Simulation summary

Q: What does r2SCAN give for glassy Hf₁₃.₅Al₁₂.₈Zr₉.₂O₆₄.₅ (remark: a learned potential made the glass)?
A: The DC dielectric constant is 17.180.

Task: estimate the r2SCAN result for glassy Ta₂₃La₄.₈Ti₂.₄O₆₉.₇ (remark: a learned potential made the glass).
Answer: DC dielectric constant 18.268

Q: What does r2SCAN give for glassy Hf₃₀.₆La₈.₆O₃₄N₂₆.₇ (remark: a learned potential made the glass)?
A: The DC dielectric constant is 23.630.

Task: estimate the r2SCAN result for amorphous La64Si18Zr18 oxide (remark: a learned potential made the glass).
Answer: DC dielectric constant 21.387

Task: estimate the r2SCAN result for glassy Si₁₇.₅Al₈.₉B₅Ti₄.₃O₆₄.₃ (remark: a learned potential made the glass).
Answer: DC dielectric constant 5.880

Task: estimate the r2SCAN result for glassy germanium-selenium (16 at.% Ge and 84 at.% Se) (remark: a learned potential made the glass).
Answer: DC dielectric constant 8.010

Task: estimate the r2SCAN result for amorphous In50Zn50 oxide (remark: a learned potential made the glass).
Answer: DC dielectric constant 15.080

Q: What does r2SCAN give for glassy Sn₂₀.₈Al₇.₅In₇.₅O₆₄.₂ (remark: a learned potential made the glass)?
A: The DC dielectric constant is 13.181.

Task: estimate the r2SCAN result for amorphous Zr90Al10 oxide (remark: a learned potential made the glass).
Answer: DC dielectric constant 21.277

Q: What does r2SCAN give for glassy Si₂₉.₃Mg₃.₅Sr₂.₅O₆₄.₇ (remark: a learned potential made the glass)?
A: The DC dielectric constant is 5.270.

Task: estimate the r2SCAN result for amorphous Al95Si5 oxynitride with 23% N (remark: a learned potential made the glass).
Answer: DC dielectric constant 8.970

Q: What does r²SCAN+rVV10 give for glassy arsenic-tellurium-sulfur (22 at.% As, 49 at.% Te and 29 at.% S) (remark: a learned potential made the glass)?
A: The relative permittivity εr (static) is 23.8.

Q: What does r2SCAN give for glassy (Si₀.₈₅Ti₀.₁₅)O₂ (remark: a learned potential made the glass)?
A: The DC dielectric constant is 4.579.

Task: estimate the r2SCAN result for glassy Nb₂₀.₁Al₁₁.₈O₆₈.₁ (remark: a learned potential made the glass).
Answer: DC dielectric constant 17.519

Q: What does r2SCAN give for glassy (Hf₀.₉₁Si₀.₀₉)O₂ (remark: a learned potential made the glass)?
A: The DC dielectric constant is 17.717.

Task: estimate the r2SCAN result for glassy In₁₇.₁Ga₁₀.₆Ge₁₀.₂O₆₂ (remark: a learned potential made the glass).
Answer: DC dielectric constant 11.554

Q: What does r²SCAN+rVV10 give for glassy tin-antimony-selenium (5 at.% Sn, 17 at.% Sb and 78 at.% Se) (remark: a learned potential made the glass)?
A: The relative permittivity εr (static) is 14.3.

Q: What does r2SCAN give for amorphous Hf67Ta26Y7 oxide (remark: a learned potential made the glass)?
A: The DC dielectric constant is 18.953.

Task: estimate the r2SCAN result for amorphous Si59C30H11 at 2.535 g/cm³ (remark: a learned potential made the glass).
Answer: DC dielectric constant 14.949

Q: What does r2SCAN give for glassy IGZO (Zn:Ga:In = 64:31:5) (remark: a learned potential made the glass)?
A: The DC dielectric constant is 12.715.

Task: estimate the r2SCAN result for glassy Al₂₁.₇Si₉.₉B₃.₈Y₂.₇O₆₂ (remark: a learned potential made the glass).
Answer: DC dielectric constant 6.838

Q: What does r2SCAN give for glassy ITZO (In:Zn:Sn = 46:37:17) (remark: a learned potential made the glass)?
A: The DC dielectric constant is 14.286.

Q: What does r2SCAN give for glassy Al₂₇.₇Ti₁₀.₂O₆₂ (remark: a learned potential made the glass)?
A: The DC dielectric constant is 12.309.

Q: What does r2SCAN give for glassy SnO₂–Ga₂O₃–GeO₂ (64.4 mol% SnO₂, 13 mol% Ga₂O₃, 22.6 mol% GeO₂) (remark: a learned potential made the glass)?
A: The DC dielectric constant is 13.799.

Q: What does r2SCAN give for glassy Al₂₀.₆Si₁₁.₄Ti₄.₈O₆₃.₂ (remark: a learned potential made the glass)?
A: The DC dielectric constant is 7.469.

Task: estimate the r2SCAN result for glassy Al₂₄.₄Y₇.₇Zr₆.₆O₆₁.₃ (remark: a learned potential made the glass).
Answer: DC dielectric constant 13.134

Q: What does r2SCAN give for glassy Ta₂₃.₅La₇O₆₉.₄ (remark: a learned potential made the glass)?
A: The DC dielectric constant is 20.337.

Q: What does r2SCAN give for glassy In₁₇.₉Zn₁₁.₆Ga₈.₃Hf₃.₇O₅₈.₄ (remark: a learned potential made the glass)?
A: The DC dielectric constant is 15.013.

Q: What does r2SCAN give for glassy germanium-silicon-sulfur (40 at.% Ge, 23 at.% Si and 37 at.% S) (remark: a learned potential made the glass)?
A: The DC dielectric constant is 11.652.

Q: What does r2SCAN give for amorphous Ta87Te13 oxide (remark: a learned potential made the glass)?
A: The DC dielectric constant is 17.991.

Q: What does r2SCAN give for amorphous In59Sn41 oxide (remark: a learned potential made the glass)?
A: The DC dielectric constant is 16.010.

Task: estimate the r2SCAN result for amorphous Hf71Si29 oxynitride with 43% N (remark: a learned potential made the glass).
Answer: DC dielectric constant 17.458